crystal; symmetry; system; method; remark; result
V_O+NH near the interface of amorphous HfO2 on amorphous InGa3Zn2O8; -; 0.7 Å into the a-InGa3Zn2O8 from interface 1; HISS; "one site in one model; a metastable level in HSE06; the passivant doesn't stay bonded at the defect; the same calculation in HSE06 missed its lab check"; trap energy ET − EV for the +1/0 transition, with respect to the a-InGa3Zn2O8 valence band 2.08 eV
4H-SiC(11-20) that is otherwise covered with H; -; "reaction BH2* → BH* + H* (decomposition of an adsorbed fragment; the group's H moves to a surface C atom that is bonded to its site) at two bonded surface atoms (Si-BH2 and bare C), lateral cell area of 1.07 nm²"; transition-state theory on ωB97M-V//r2SCAN+rVV10 with a CCSD(T) cluster correction; "r2SCAN+rVV10 missed its lab check on barriers; other bonds change too; the surface rearranged as it relaxed"; "log10 of the rate coefficient in s⁻¹ for crossing the barrier from the path's starting point at 1100 °C 5.6; log10 of the rate coefficient in s⁻¹ for crossing the barrier from the path's starting point at 1350 °C 6.8; log10 of the rate coefficient in s⁻¹ for crossing the barrier from the path's starting point at 1600 °C 7.7"
Ir(111)-(2×2) with 0.25 ML of O in fcc sites; -; "B atom (in B2H4; bonded to 4 H and B) of reacted B2H6 (split into B2H4 (on Ir and O) and 2 × H (on Ir)), surface concentration Γ = 0.98 nm⁻²"; r2SCAN ΔSCF on r2SCAN+rVV10 geometries; "not checked against measurements; other products may be lower"; "B 1s core-electron binding energy shift (ΔCEBE) from B attached to 4 H and another B in an isolated B2H6 molecule, with the adsorbate-free slab's work function added -3.06 eV; initial-state contribution to the B 1s core-level shift relative to B bonded to 4 H and B in gas-phase B2H6 (work function of the adsorbate-free surface added) -0.44 eV; B 1s binding-energy shift due to final-state screening (relative to B with bonds to 4 H and B in B2H6 vapour, after adding the adsorbate-free surface's work function) -2.62 eV"
Gd-substituted Ga0.75Sc0.25N in the zinc blende structure, with a Gd cation site fraction of 12.5%; -; cell and ions relaxed to zero stress, single Ga30Sc12Gd6N48 SQS cell; HSE06 on r2SCAN+rVV10 geometries; not checked against measurements; ΔE vs. wurtzite (B4) 76.2 meV per formula unit
titanium monosilicide; Pnma, orthorhombic; free-standing [100] nanowire (d = 0.76 nm), periodic Ti10Si10 cell of 20 atoms, current parallel to the wire, at 300 K; RPBE on rescaled r2SCAN geometries; "not checked against measurements; functionals differ widely on its moments"; "ballistic conductance for a Fermi level shift of -0.2 eV 0.655 G₀; ballistic conductance for a Fermi level shift of -0.1 eV 1.03 G₀; ballistic conductance for a Fermi level shift of +0.1 eV 1.95 G₀; ballistic conductance for a Fermi level shift of +0.2 eV 1.46 G₀"
Cl_O defect in a TiN(111)/orthorhombic Hf0.5Zr0.5O2/TiN(111) capacitor; -; 1.6 Å from the outermost atomic plane of the electrode at interface 1, coordinated by 3 Ti and 1 Zr, 6.3×10¹³ cm⁻²; r2SCAN meta-GGA; "one site in one model; the defect moves or rebonds away from this site; the oxide holds a little charge at the Fermi level; only its sign was checked against measurements"; electron barrier shift (positive for an increase in effective work function) -0.02 eV
surface reaction SiH3(a) → SiH2(a) + H(a) on the Si termination of hexagonal MoSi2(10-11); -; -; RPBE//rev-vdW-DF2; -; activation energy (Ea) relative to the adsorbed reactant state 0.00 eV
gas-phase reaction IrCl2 → IrCl + Cl; -; -; a collision-limit estimate on PBE0-D3(BJ); "not checked against measurements; spin-orbit coupling is treated only roughly"; "upper bound on log10(k∞/s⁻¹) at 200 °C -27.6; upper bound on log10(k∞/s⁻¹) at 300 °C -19.8; upper bound on log10(k∞/s⁻¹) at 400 °C -14.4"
gaseous NbOCl3; -; name: trichlorooxoniobium; ωB97M-V without VV10//ωB97X-D3(BJ); -; dipole moment 1.01 D
amorphous In-Ga-Zn-O (In:Ga:Zn = 4:2:3); -; "In atom (with a share of the trapped electrons; neighbours O at 2.17, 2.20, 2.26 and 2.28 Å; nearest metal In at 3.18 Å; 5.02 Å from the defect) at interstitial H (charge -1; as a hydroxyl; nearest metals Zn at 2.5 Å, In at 2.7 Å, In at 2.7 Å, In at 2.9 Å and Ga at 3.1 Å)"; HSE06 ΔSCF on r2SCAN geometries; "not checked against measurements; a learned potential made the glass; it may ionize in a larger cell; metals trap two of the electrons, and in HSE06 such forms are almost never as stable as charge +1; without the cell's charged background, about 0.2 eV higher per unit of positive charge"; In 3d core-level binding energy shift relative to the In average in the defect-free film -0.40 eV
amorphous In-Ga-Zn oxide (In:Ga:Zn = 2:3:1); -; "O atom (bonded to 1 In, 1 Ga and 2 Zn; 3.14 Å from the defect) at interstitial H (charge -1; as H on metal; nearest metals Zn at 1.6 Å, Ga at 2.6 Å, Ga at 2.7 Å, Ga at 3.1 Å and Ga at 3.1 Å)"; r2SCAN meta-GGA; "not checked against measurements; a learned potential made the glass; usually not the lowest form at this charge; without the cell's charged background, about 0.2 eV higher per unit of positive charge; with the core hole its sign may differ"; "O 1s BE shift (initial state only) vs. mean O BE of the defect-free film -0.14 eV; initial-state oxygen 1s core-electron binding energy minus that of the same atom without the defect 0.01 eV"
gas-phase dissociative electron attachment e⁻ + SeEtCl → SeCl⁻ + C2H5; -; -; ωB97M-V//ωB97X-D3(BJ); not checked against measurements; thermochemical threshold at 0 K 0.17 eV
decomposition of surface-bound NH2N to surface-bound NH2 and nitrogen adatom on Mo(111); -; -; harmonic transition-state theory on r2SCAN+rVV10//rev-vdW-DF2; the same calculation in rev-vdW-DF2 missed its lab check on barriers; "lg(k_fwd/s⁻¹) at 200 °C 10.1; lg(k_fwd/s⁻¹) at 300 °C 10.7; lg(k_fwd/s⁻¹) at 400 °C 11.1"
the reaction CH2C(O)CHCCHC* → CCHCCHCO* + CH2* on Rh(111); -; -; RPBE//rev-vdW-DF2; not checked against measurements; reaction energy at infinite separation of the adsorbed species 0.26 eV
single aluminum atom on the ruthenium (0001) surface covered by a full monolayer of hydrogen at fcc hollow sites; -; no reaction with the surface; r2SCAN+rVV10; this method missed its lab check; adatom adsorption energy vs. free atom, sign chosen so that positive means bound 3.01 eV
wurtzite AlN with B on 16.7% of the cation sites; -; (0001) film at -1% biaxial strain, one quasi-random Al40B8N48 cell; HSE06 on r2SCAN+rVV10 geometries; this method missed its lab check; calculated band gap Eg (counting any defect levels) 5.90 eV
amorphous In-Ga oxide (In:Ga = 1:1); -; "Ga atom (neighbours O at 1.81, 1.82 and 1.88 Å; H at 1.66 Å; nearest metal Ga at 3.01 Å; 1.66 Å from the defect) at an O vacancy holding two H (charge +2; as one H on metal and a hydroxyl; the missing O was bonded to 2 In and 1 Ga; nearest metals Ga at 1.9 Å, In at 2.3 Å, In at 2.3 Å, Ga at 3.6 Å and In at 3.7 Å)"; LAK ΔSCF on r2SCAN geometries; "not checked against measurements; a learned potential made the glass; without the cell's charged background, about 0.2 eV higher per unit of positive charge"; Ga 2p core-level binding energy shift relative to the Ga average in the defect-free film 0.21 eV
SiCl2 adsorbed on the Si-terminated Mo3Si(110) surface; -; -; r2SCAN+rVV10//rev-vdW-DF2; the same calculation in rev-vdW-DF2 missed its lab check; "adsorption energy ΔE_ads (exothermic negative) -2.67 eV; formation energy referenced to gas-phase HCl, SiH4 and H2 -2.59 eV"
attack by HF2⁻(aq) on the SiON model cluster SiF3-OSi(NH2)3 with rupture of the Si–O bond; -; 3 extra explicit H2O, [etchant] = 1 M, associative pathway; PBE0-D3(BJ)/SMD//B3LYP-D4; this method missed its lab check; "fourth transition-state free energy with respect to infinitely separated reactants (silicon–oxygen bond cleavage, 25 °C) -12.6 kJ/mol; ΔG_IM4 relative to the sum of the isolated reactants (adduct, T = 25 °C) -36.7 kJ/mol; Gibbs energy of the fifth transition state relative to the separated reactants (Si-F forms, 25 °C) -15.0 kJ/mol; relative free energy ΔG of the adduct IM5 at 25 °C (separated reactants taken as zero) -59.2 kJ/mol; Gibbs energy of the sixth transition state relative to the separated reactants (4 H transfers, 25 °C) -15.0 kJ/mol; G(Int6, adduct) − G(separated reactants) at 25 °C -30.2 kJ/mol"
w-Ga0.870B0.130N with a 180° domain wall on (10-10); -; IDB* (zigzag) domain wall, one random supercell of 216 sites, no configurational averaging; LDA on r2SCAN+rVV10 geometries; not checked against measurements; "domain wall energy per unit area 357 mJ/m²; mean domain-wall motion barrier (rigid planar wall, one step) 631 mJ/m²"
N2 adsorbed on a bare CoSi2(111) slab with a Si-Co-Si surface trilayer; -; associative (non-dissociative) adsorption at 0.91 nm⁻²; RPBE; -; minimum N-Co distance between adsorbate N and surface Co 1.83 Å
RuO4 adsorbed on bare θ-TaN(0001), ending in Ta; -; associative (non-dissociative) adsorption at 1.12 nm⁻²; r2SCAN+rVV10; "partly dissociated, with a bond stretched by over 18%; the surface is metastable, as it has a lower form; at best metastable, as a reacted form is lower in r2SCAN+rVV10"; "net Bader charge of the adsorbate -3.01 e; Δφ upon adsorption -0.09 eV"
silicon; -; pair made of interstitial F and interstitial C (F_i–C_i), charge -1, atom: C with 3 Si at 1.76 to 1.82 Å, part of the defect; r2SCAN ΔSCF; "such values missed their lab check; one k-point can split like atoms by about 0.3 eV"; "C 1s XPS chemical shift vs. C on the Si site (q = 0) -2.89 eV; initial-state component of the C 1s XPS chemical shift, referenced to carbon substituting for silicon in the 0 charge state -2.90 eV; final-state relaxation contribution to the C 1s BE shift (reference: C on the Si sublattice at charge 0) 0.01 eV"
Si dangling bond bonded to two O atoms and one Si atom near the interface between SiO2 and Si(001) in model 2; -; 0.9 Å into the amorphous SiO2 from interface 1, total charge 0, reaction: Si• + HF → Si-F + H; RPBE; "one path at one site in one model; a route with other bond changes is lower; the released atom ends up bonded, not free; an end point may not be fully relaxed; more than one step, with one saddle converged; not checked against measurements"; energy at the top of the minimum-energy path relative to the unreacted neutral dangling bond and isolated HF 0.95 eV